According to AFQMC, SbTeBr (space group No. 156) has a cohesive energy of 2.589 eV per atom.
According to HSE06 hybrid DFT, a (110)-oriented Ni4Pt surface (space group No. 87) (4.0-Å-thick slab) has a N(E) within ~0.2 eV of EF of 0.332 states/eV per atom, a spin polarization around the Fermi energy of -32.49 % and a largest single-site spin moment (m_max) of 1.046 Bohr magnetons.
At the r2SCAN meta-GGA level, a vanadium substitutional on gallium in Ga2Te5 (space group No. 87) (1 of 8 replaced) shows a total spin moment ms of the cell of 2 Bohr magnetons and a largest single-site spin moment (m_max) of 2.086 Bohr magnetons.
According to DFT (PBEsol), CuAgSrGe2 (space group No. 22) has a calculated bandgap energy of 0.00 eV.
At the PET-OMat-S (machine-learned potential) level, Cr3Nb2Ta2 (space group No. 156) shows a bulk elastic modulus of 215 GPa.
At the r²SCAN+SOC level, Al4Ru5Ta (space group No. 123) shows a N(E) within ~0.4 eV of EF of 0.508 states/eV per atom.
At the DFT-LDA level, a (101)-oriented SnGa8 surface (space group No. 139) (8.0-Å-thick slab) shows an electron work function of 4.27 eV.
At the HSEsol level, Ar_i⁰ in TiCsO6I (space group No. 149) (calculated in a cell of 27 atoms) shows a calculated max. energy gap near EF of 3.634 eV and a calculated energy separation between the highest filled and lowest empty states of 3.634 eV.
At the PET-OMAD-S (machine-learned potential) level, CaRhGeSi2 (space group I4mm) shows a bulk elastic modulus of 98 GPa.
According to r2SCAN meta-GGA, Cd8Mg8S4AsTe11 (space group No. 5) has a unit cell dimension a of 12.68 Å, a b-axis lattice constant of 12.67 Å and a unit-cell parameter c of 13.90 Å.
At the DFT-LDA level, a (110) film of Pd2AuBi (about 9 Å thick, with Ag for the outermost Au) shows a calculated bandgap energy of 0.00 eV.
At the PET-OMat-S (machine-learned potential) level, a (110)-oriented Zn2Cs2STe2 surface (space group No. 12) (8.2-Å-thick slab) shows a surface energy γ of 0.12 J/m2.
At the HSEsol level, the (100) surface of Rb3O4F (space group I4/mmm) (10.1 Å film) shows a N(E) within ~0.2 eV of EF of 0.462 states/eV per atom.
According to r2SCAN meta-GGA, La_Sr in Zn4AuSr2Ge3 (space group No. 21) (1 of 6 replaced) has a unit cell dimension a of 6.116 Å, a b-axis lattice constant of 6.093 Å, a unit-cell parameter c of 10.79 Å, an average bond length at the dopant site (16 nearest neighbors) of 3.364 Å and a change in cell volume per atom of -0.261 %.
At the HSE06 hybrid DFT level, a (110)-oriented baddeleyite-type HfO2 surface (3.6-Å-thick slab) shows an ionization energy of 7.53 eV.
At the DFT (PBEsol) level, ZnCd5Te6 (space group No. 6) shows a calculated max. energy gap near EF of 0.668 eV and a calculated energy separation between the highest filled and lowest empty states of 0.668 eV.
At the DFT-LDA level, a (11-20)-oriented Cd3Mg2SSe4 surface (space group No. 160) (6.3-Å-thick slab) shows a surface energy γ of 0.59 J/m2.
At the HSE06 hybrid DFT level, a slab model of the (100) surface of Zn2Ag2La (~8 Å thick, indexed on the ordered crystal's axes, outermost Ag replaced by Au) shows a N(E) within ~0.2 eV of EF of 0.463 states/eV per atom.
At the SevenNet-0 (machine-learned potential) level, VHf2N2 (space group No. 12) shows an E_form of -1.29 eV per atom.
According to r2SCAN meta-GGA, V_Al⁰ (next to 6 Al, 4 Ir and 4 Ni) in Al4NiRhIr2 (space group No. 99) (32 atoms per supercell, pure elements as reference) has a formation energy of 2.33 eV.
At the DFT (PBEsol) level, Be_Au in A15 AuTa3 (1 of 8 replaced) shows a substitutional energy of 0.34 eV.
At the r2SCAN meta-GGA level, P substituting for Se in Pd5Se2 (space group P-1) (1 in 8) shows a substitutional energy of -1.01 eV.
At the DFT (PBEsol) level, a slab model of the (11-20) surface of SnIn2SrO6 (slab thickness of about 11 Å, surface indexed in the ordered cell) shows an ionization energy of 6.58 eV.
At the DFT (PBEsol) level, Pd substituting for Pt in NbRhPtCu (space group I-4m2) (1 in 8) shows a N(E) within ~0.4 eV of EF of 0.435 states/eV per atom.
At the AM05 level, Pb_Sn (3-fold site) in SnSTe (space group No. 160) (1 of 8 replaced) (remark: doubtful: it includes the strain energy of another functional's geometry) shows a substitutional energy of 0.39 eV.
At the SevenNet-l3i5 (machine-learned potential) level, CoLa2Si (space group No. 160) (remark: doubtful: it relaxed to a cell whose proportions differ from the given one's by over 8%; without LO-TO splitting) shows a maximum zone-center phonon frequency (no LO-TO splitting) of 296 cm⁻¹.
At the r2SCAN meta-GGA level, Ir3Nb (space group No. 194) shows an E_form of -0.68 eV per atom.
According to r²SCAN+D3(BJ), berndtite (SnS2) (space group No. 164) has a unit cell dimension a of 3.658 Å, a unit-cell parameter c of 5.945 Å, a ρ of 4.406 g/cc, a mean NN distance of 2.569 Å and an average bond length from Sn to its 6 closest atoms of 2.569 Å. In the lab, it shows a = 3.639, c = 5.868 Å (berndtite C6) and a density of 4.5 g/cm³ (288 to 298 K).
According to rev-vdW-DF2, a freestanding sheet of SrGe2I6 (space group No. 12) (N = 2 layers) has a cleaving energy of 0.19 J/m2.
According to r2SCAN meta-GGA, a neutral P vacancy (site 4 of 6) in InGaAl4P6 (space group P3m1) (48-atom cell) (remark: doubtful: the moment doesn't fit the electron count, so bands are partly filled on this k-mesh) has a total spin moment ms of the cell of 0.778 Bohr magnetons and a largest single-site spin moment (m_max) of 0.073 Bohr magnetons.
At the DFT (PBEsol) level, monoclinic NbInO4 shows an average bond length from Nb to its 6 closest atoms of 2.000 Å.
At the HSE06 hybrid DFT level, Hf3C2N (space group P-3m1) (remark: doubtful: it includes the strain energy of another functional's geometry) shows an E_form of -1.37 eV per atom.